DFT results

alpha-cristobalite silica(001), 7.0 Å film by BKS (force field) => specific surface energy 3.12 J m⁻² [observed: SiO2 (phase not stated): mean surface energy 0.287 J/m² (surface free energy in vacuo)]